{"compound": "free pair of neutral bromine and ruthenium atoms", "system": "lowest electronic state identified", "method": "scalar-relativistic r²SCAN", "highest occupied one-electron energy level at an internuclear separation of 0.7 Å [eV]": -4.95, "highest occupied one-electron energy level at an internuclear separation of 0.8 Å [eV]": -5.40, "highest occupied one-electron energy level at an internuclear separation of 0.9 Å [eV]": -5.19, "highest occupied one-electron energy level at an internuclear separation of 1 Å [eV]": -4.58, "highest occupied one-electron energy level at an internuclear separation of 1.1 Å [eV]": -5.02, "highest occupied one-electron energy level at an internuclear separation of 1.2 Å [eV]": -4.76}
{"compound": "free pair of neutral krypton and tantalum atoms", "system": "lowest electronic state identified", "method": "scalar-relativistic r²SCAN", "highest occupied one-electron energy level at an internuclear separation of 0.8 Å [eV]": -3.48, "highest occupied one-electron energy level at an internuclear separation of 0.9 Å [eV]": -3.50, "highest occupied one-electron energy level at an internuclear separation of 1 Å [eV]": -3.54, "highest occupied one-electron energy level at an internuclear separation of 1.1 Å [eV]": -4.40, "highest occupied one-electron energy level at an internuclear separation of 1.2 Å [eV]": -4.03, "highest occupied one-electron energy level at an internuclear separation of 1.3 Å [eV]": -3.21}
{"compound": "an isolated pair of neutral Rb and Rh atoms", "system": "lowest electronic state found", "method": "scalar-relativistic r²SCAN", "highest occupied one-electron energy level at an internuclear separation of 2.2 Å [eV]": -2.53}
{"compound": "free pair of neutral chromium and palladium atoms", "system": "lowest electronic state identified", "method": "scalar-relativistic r²SCAN", "highest occupied one-electron energy level at an internuclear separation of 2 Å [eV]": -4.53, "highest occupied one-electron energy level at an internuclear separation of 2.2 Å [eV]": -4.75}
{"compound": "free pair of neutral boron and strontium atoms", "system": "lowest electronic state identified", "method": "scalar-relativistic r²SCAN", "highest occupied one-electron energy level at an internuclear separation of 1.5 Å [eV]": -3.12, "highest occupied one-electron energy level at an internuclear separation of 1.6 Å [eV]": -2.80, "highest occupied one-electron energy level at an internuclear separation of 1.8 Å [eV]": -2.98, "highest occupied one-electron energy level at an internuclear separation of 2 Å [eV]": -3.23, "highest occupied one-electron energy level at an internuclear separation of 2.2 Å [eV]": -3.46}
{"compound": "free pair of neutral nitrogen and niobium atoms", "system": "lowest electronic state identified", "method": "scalar-relativistic r²SCAN", "highest occupied one-electron energy level at an internuclear separation of 0.15 Å [eV]": -4.98, "highest occupied one-electron energy level at an internuclear separation of 0.2 Å [eV]": -5.02, "highest occupied one-electron energy level at an internuclear separation of 0.25 Å [eV]": -4.95, "highest occupied one-electron energy level at an internuclear separation of 0.3 Å [eV]": -4.43, "highest occupied one-electron energy level at an internuclear separation of 0.35 Å [eV]": -4.25, "highest occupied one-electron energy level at an internuclear separation of 0.4 Å [eV]": -4.15}
{"compound": "free pair of neutral rhodium and lanthanum atoms", "system": "lowest electronic state identified", "method": "scalar-relativistic r²SCAN", "highest occupied one-electron energy level at an internuclear separation of 0.8 Å [eV]": -2.94, "highest occupied one-electron energy level at an internuclear separation of 0.9 Å [eV]": -2.80, "highest occupied one-electron energy level at an internuclear separation of 1 Å [eV]": -3.30, "highest occupied one-electron energy level at an internuclear separation of 1.1 Å [eV]": -3.33, "highest occupied one-electron energy level at an internuclear separation of 1.2 Å [eV]": -3.25, "highest occupied one-electron energy level at an internuclear separation of 1.3 Å [eV]": -3.19}
{"compound": "free pair of neutral scandium and lanthanum atoms", "system": "lowest electronic state identified", "method": "scalar-relativistic r²SCAN", "highest occupied one-electron energy level at an internuclear separation of 0.7 Å [eV]": -3.42, "highest occupied one-electron energy level at an internuclear separation of 0.8 Å [eV]": -4.14, "highest occupied one-electron energy level at an internuclear separation of 0.9 Å [eV]": -3.92, "highest occupied one-electron energy level at an internuclear separation of 1 Å [eV]": -3.58, "highest occupied one-electron energy level at an internuclear separation of 1.1 Å [eV]": -3.07, "highest occupied one-electron energy level at an internuclear separation of 1.2 Å [eV]": -2.75}
{"compound": "free pair of neutral cobalt and nickel atoms", "system": "lowest electronic state identified", "method": "scalar-relativistic r²SCAN", "highest occupied one-electron energy level at an internuclear separation of 0.25 Å [eV]": -6.32, "highest occupied one-electron energy level at an internuclear separation of 0.3 Å [eV]": -4.17, "highest occupied one-electron energy level at an internuclear separation of 0.35 Å [eV]": -3.12, "highest occupied one-electron energy level at an internuclear separation of 0.4 Å [eV]": -5.97, "highest occupied one-electron energy level at an internuclear separation of 0.45 Å [eV]": -4.71, "highest occupied one-electron energy level at an internuclear separation of 0.5 Å [eV]": -3.19}
{"compound": "free pair of neutral silver and tin atoms", "system": "lowest electronic state identified", "method": "scalar-relativistic r²SCAN", "highest occupied one-electron energy level at an internuclear separation of 2.4 Å [eV]": -4.25}
{"compound": "an isolated pair of neutral Be and C atoms", "system": "lowest electronic state found", "method": "scalar-relativistic r²SCAN", "highest occupied one-electron energy level at an internuclear separation of 1.2 Å [eV]": -4.70, "highest occupied one-electron energy level at an internuclear separation of 1.3 Å [eV]": -4.73, "highest occupied one-electron energy level at an internuclear separation of 1.4 Å [eV]": -4.83}
{"compound": "an isolated pair of neutral Sr and Pd atoms", "system": "lowest electronic state found", "method": "scalar-relativistic r²SCAN", "highest occupied one-electron energy level at an internuclear separation of 0.3 Å [eV]": -3.20, "highest occupied one-electron energy level at an internuclear separation of 0.35 Å [eV]": -2.86, "highest occupied one-electron energy level at an internuclear separation of 0.4 Å [eV]": -1.36, "highest occupied one-electron energy level at an internuclear separation of 0.45 Å [eV]": -2.78, "highest occupied one-electron energy level at an internuclear separation of 0.5 Å [eV]": -3.41, "highest occupied one-electron energy level at an internuclear separation of 0.6 Å [eV]": -2.52}
{"compound": "free pair of neutral silicon and cesium atoms", "system": "lowest electronic state identified", "method": "scalar-relativistic r²SCAN", "highest occupied one-electron energy level at an internuclear separation of 2 Å [eV]": -2.96, "highest occupied one-electron energy level at an internuclear separation of 2.2 Å [eV]": -2.83, "highest occupied one-electron energy level at an internuclear separation of 2.4 Å [eV]": -2.77, "highest occupied one-electron energy level at an internuclear separation of 2.6 Å [eV]": -3.01, "highest occupied one-electron energy level at an internuclear separation of 2.8 Å [eV]": -3.16}
{"compound": "free pair of neutral aluminum and sulfur atoms", "system": "lowest electronic state identified", "method": "scalar-relativistic r²SCAN", "highest occupied one-electron energy level at an internuclear separation of 0.9 Å [eV]": -3.58, "highest occupied one-electron energy level at an internuclear separation of 1 Å [eV]": -3.64, "highest occupied one-electron energy level at an internuclear separation of 1.1 Å [eV]": -3.96, "highest occupied one-electron energy level at an internuclear separation of 1.2 Å [eV]": -4.44, "highest occupied one-electron energy level at an internuclear separation of 1.3 Å [eV]": -4.95, "highest occupied one-electron energy level at an internuclear separation of 1.4 Å [eV]": -5.37}
{"compound": "free pair of neutral argon and molybdenum atoms", "system": "lowest electronic state identified", "method": "scalar-relativistic r²SCAN", "highest occupied one-electron energy level at an internuclear separation of 0.25 Å [eV]": -5.10, "highest occupied one-electron energy level at an internuclear separation of 0.3 Å [eV]": -4.28, "highest occupied one-electron energy level at an internuclear separation of 0.35 Å [eV]": -5.21, "highest occupied one-electron energy level at an internuclear separation of 0.4 Å [eV]": -4.63, "highest occupied one-electron energy level at an internuclear separation of 0.45 Å [eV]": -4.62, "highest occupied one-electron energy level at an internuclear separation of 0.5 Å [eV]": -4.66}
{"compound": "free pair of neutral oxygen and osmium atoms", "system": "lowest electronic state identified", "method": "scalar-relativistic r²SCAN", "highest occupied one-electron energy level at an internuclear separation of 1.1 Å [eV]": -5.15, "highest occupied one-electron energy level at an internuclear separation of 1.2 Å [eV]": -5.42, "highest occupied one-electron energy level at an internuclear separation of 1.3 Å [eV]": -5.52, "highest occupied one-electron energy level at an internuclear separation of 1.4 Å [eV]": -5.54, "highest occupied one-electron energy level at an internuclear separation of 1.5 Å [eV]": -5.57}
{"compound": "free pair of neutral sodium and xenon atoms", "system": "lowest electronic state identified", "method": "scalar-relativistic r²SCAN", "highest occupied one-electron energy level at an internuclear separation of 3.25 Å [eV]": -2.83, "highest occupied one-electron energy level at an internuclear separation of 3.5 Å [eV]": -2.91, "highest occupied one-electron energy level at an internuclear separation of 3.75 Å [eV]": -2.97}
{"compound": "an isolated pair of neutral Si and Ba atoms", "system": "lowest electronic state found", "method": "scalar-relativistic r²SCAN", "highest occupied one-electron energy level at an internuclear separation of 0.6 Å [eV]": -3.45, "highest occupied one-electron energy level at an internuclear separation of 0.7 Å [eV]": -4.20, "highest occupied one-electron energy level at an internuclear separation of 0.8 Å [eV]": -4.22, "highest occupied one-electron energy level at an internuclear separation of 0.9 Å [eV]": -4.14, "highest occupied one-electron energy level at an internuclear separation of 1 Å [eV]": -4.15, "highest occupied one-electron energy level at an internuclear separation of 1.1 Å [eV]": -3.92}
{"compound": "free pair of neutral sulfur and strontium atoms", "system": "lowest electronic state identified", "method": "scalar-relativistic r²SCAN", "highest occupied one-electron energy level at an internuclear separation of 0.2 Å [eV]": -5.77, "highest occupied one-electron energy level at an internuclear separation of 0.25 Å [eV]": -6.62, "highest occupied one-electron energy level at an internuclear separation of 0.3 Å [eV]": -6.70, "highest occupied one-electron energy level at an internuclear separation of 0.35 Å [eV]": -5.44, "highest occupied one-electron energy level at an internuclear separation of 0.4 Å [eV]": -4.59, "highest occupied one-electron energy level at an internuclear separation of 0.45 Å [eV]": -3.91}
{"compound": "free pair of neutral carbon and potassium atoms", "system": "lowest electronic state identified", "method": "scalar-relativistic r²SCAN", "highest occupied one-electron energy level at an internuclear separation of 0.1 Å [eV]": -3.36, "highest occupied one-electron energy level at an internuclear separation of 0.125 Å [eV]": -3.45, "highest occupied one-electron energy level at an internuclear separation of 0.15 Å [eV]": -3.59, "highest occupied one-electron energy level at an internuclear separation of 0.2 Å [eV]": -3.78, "highest occupied one-electron energy level at an internuclear separation of 0.25 Å [eV]": -3.81, "highest occupied one-electron energy level at an internuclear separation of 0.3 Å [eV]": -3.77}
{"compound": "free pair of neutral aluminum and iodine atoms", "system": "lowest electronic state identified", "method": "scalar-relativistic r²SCAN", "highest occupied one-electron energy level at an internuclear separation of 0.25 Å [eV]": -4.50, "highest occupied one-electron energy level at an internuclear separation of 0.3 Å [eV]": -5.33, "highest occupied one-electron energy level at an internuclear separation of 0.35 Å [eV]": -1.71, "highest occupied one-electron energy level at an internuclear separation of 0.4 Å [eV]": -1.78, "highest occupied one-electron energy level at an internuclear separation of 0.45 Å [eV]": -2.20, "highest occupied one-electron energy level at an internuclear separation of 0.5 Å [eV]": -2.44}
{"compound": "free pair of neutral germanium and niobium atoms", "system": "lowest electronic state identified", "method": "scalar-relativistic r²SCAN", "highest occupied one-electron energy level at an internuclear separation of 0.3 Å [eV]": -3.47, "highest occupied one-electron energy level at an internuclear separation of 0.35 Å [eV]": -3.15, "highest occupied one-electron energy level at an internuclear separation of 0.4 Å [eV]": -3.23, "highest occupied one-electron energy level at an internuclear separation of 0.45 Å [eV]": -3.61, "highest occupied one-electron energy level at an internuclear separation of 0.5 Å [eV]": -4.09, "highest occupied one-electron energy level at an internuclear separation of 0.6 Å [eV]": -4.41}
{"compound": "free pair of neutral sulfur and zirconium atoms", "system": "lowest electronic state identified", "method": "scalar-relativistic r²SCAN", "highest occupied one-electron energy level at an internuclear separation of 1.8 Å [eV]": -3.62, "highest occupied one-electron energy level at an internuclear separation of 2 Å [eV]": -4.02}
{"compound": "free pair of neutral nitrogen and arsenic atoms", "system": "lowest electronic state identified", "method": "scalar-relativistic r²SCAN", "highest occupied one-electron energy level at an internuclear separation of 0.125 Å [eV]": -2.94, "highest occupied one-electron energy level at an internuclear separation of 0.15 Å [eV]": -1.84, "highest occupied one-electron energy level at an internuclear separation of 0.2 Å [eV]": -2.30, "highest occupied one-electron energy level at an internuclear separation of 0.25 Å [eV]": -2.65, "highest occupied one-electron energy level at an internuclear separation of 0.3 Å [eV]": -2.54, "highest occupied one-electron energy level at an internuclear separation of 0.35 Å [eV]": -2.89}